With optB88-vdW//rev-vdW-DF2, we obtain for the surface reaction cyclo[C(CH3)(SiCl)CHCHCHCH]* → (MeCp)* + SiCl* over Si-terminated ZrSi2(021), axis setting c < a < b (remark: not checked against measurements) a reaction energy relative to isolated adsorbed species, without coadsorbate interactions of -0.79 eV. With HSE06, we obtain for Lu on Hf's site in HfO2 [Pca21] (charge 0, spin 1/2, about C1 symmetry, nucleus: Hf with 7 O at 2.03 to 2.21 Å, 2.18 Å from the atom with the most spin) (remark: a lower, rearranged state exists; the defect's images may have set the spin's place; the electron may be partly the host's own; the isotropic part lacks core polarization) an A_iso(¹⁷⁷Hf) of -23.4 MHz and a ¹⁷⁷Hf anisotropic hyperfine parameter b (A∥ = a + 2b) of 0.75 MHz. Calculations on a Ga atom (neighbours O at 1.87, 1.89 and 1.91 Å; H at 1.52 Å; nearest metal Zn at 2.87 Å; 1.52 Å from the defect) at interstitial H (charge -1; as H on metal; nearest metals Ga at 1.5 Å, Ga at 2.6 Å, Zn at 2.9 Å, Zn at 3.0 Å and Ga at 3.1 Å) in amorphous oxide of Ga and Zn in the atomic ratio 1:2 with HSE06 ΔSCF on r2SCAN geometries (remark: not checked against measurements; a learned potential made the glass; usually not the lowest form at this charge; includes a lasting rearrangement of the glass; without the cell's charged background, about 0.2 eV higher per unit of positive charge) yield a Ga 2p XPS binding energy shift vs. the mean over Ga atoms in the defect-free film of -0.18 eV. Calculations on HfSSe (Se/Hf/S, bottom to top) atop monolayer HfS2, AbC AcB stacking (stacking listed bottom to top, anions in uppercase, layers strained to a common in-plane lattice constant) with rev-vdW-DF2 with spin-orbit coupling (remark: not checked against measurements) yield a calculated band gap of 0.43 eV. Calculations on Si2H6* → 2 SiH3* on Si-terminated NiSi2(111) with 15.6 nm⁻² of preadsorbed Ni (supercell area of 1.15 nm²) with harmonic transition-state theory on r2SCAN+rVV10//rev-vdW-DF2 (remark: the same calculation in rev-vdW-DF2 missed its lab check on clean surfaces' barriers; the surface itself rearranges; an adsorbate has partly split) yield a log10(kf/s⁻¹) at 200 °C of 9.6, a log10(kf/s⁻¹) at 300 °C of 10.3 and a log10(kf/s⁻¹) at 400 °C of 10.8. With r2SCAN with HSE06 band edges, we obtain for substitutional Cu on the La site (Cu_La) in A-type La2O3 (μi = μi(pure element) for every species) (remark: not checked against measurements) a ΔHf (EF = E_VBM + Eg/2) of 7.71 eV and a ground-state defect charge for EF − EV = Eg/2 of -2 e. Calculations on substitutional Ti on the Ga site adjacent to the O self-interstitial (Ti_Ga–O_i) in monoclinic Ga2O3 (defect charge 0, S = 1/2, Ga position (6 × O, d_avg = 2.00 Å), ~C1 point symmetry) with HSE06 (remark: this charge is never the stable one) yield a spin population summed over all Ga atoms of -0.02 electrons, a spin population summed over all O atoms of 1.04 electrons and a spin population summed over all Ti atoms of -0.03 electrons. With ωB97M-V/SMD//B3LYP-D4, we obtain for aqueous Ge-O scission with the HF/H3O⁺ pair as the etchant (GeH(SiH3)2-OH cluster for SiGe) (microsolvated by 3 additional H2O, c(preassociated etchant) = 1 mol/L, associative path) (remark: this method missed its lab check; no saddle was found, so a constrained structure stands in for it) an electronic energy ΔE of the second TS (rupture of the Ge–O bond) measured from the separated reactants of -45.5 kJ/mol. With r2SCAN+rVV10 on rev-vdW-DF2 geometries, we obtain for an ordered monolayer of the thiol C18H38S (R-SH → RS* + ½ H2, R = octadecyl) on bare Ru(0001) (remark: not checked against measurements; a small difference, which magnifies errors) a differential reaction energy per molecule from 3.97 to 4.54 molecules/nm² (negative = favorable) of -3.8 eV and a differential reaction energy per molecule from 4.54 to 5.29 molecules/nm² (negative = favorable) of -3.0 eV. Calculations on an O atom (neighbours Ga at 1.91 Å (which has 4 O), Zn at 1.96 Å (4 O), Zn at 2.04 Å (4 O), Zn at 2.07 Å (4 O); 2.21 Å from the defect) at an O vacancy (charge +2; the missing O was bonded to 2 Ga and 2 Zn; nearest metals Ga at 2.1 Å, Zn at 2.2 Å, Zn at 2.4 Å, Ga at 2.4 Å and Zn at 3.2 Å) in amorphous In-Ga-Zn oxide (In:Ga:Zn = 2:1:3) with LAK ΔSCF on r2SCAN geometries (remark: not checked against measurements; a learned potential made the glass; without the cell's charged background, about 0.2 eV higher per unit of positive charge) yield an O 1s XPS binding energy shift vs. the mean over O atoms in the defect-free film of 0.42 eV. Calculations on B trapped at a vacancy of Co in CoSi [P213] (B next to 3 Co and 4 Si, including the vacancy's formation, B taken from B2H6 with release of H2, removed Co referred to the pure element) with PBEsol on rescaled r2SCAN geometries (remark: not checked against measurements) yield a solution energy without ZPE correction of 3.90 eV and a ZPE-corrected solution energy (ZPE from r2SCAN) of 3.55 eV. Calculations on interstitial H near the interface of Al2O3 on Si(001) (0.5 Å into the amorphous Al2O3 from interface 1, the upper (001) face of Si against Al2O3, bonded to 1 O at charge +1, bonded to 1 Al at charge -1) with HSE06 (remark: one site in one model; its depth differs with its charge; this method missed its lab check) yield a trap energy ET − EV for the +1/-1 transition, referenced to the Si valence band of 1.04 eV, a (+1/-1) charge transition level below the CBM of Si of 0.09 eV, an Et − Ev (+1/-1), a-Al2O3 of 3.27 eV and an EC − Et (+1/-1, a-Al2O3) of 2.17 eV.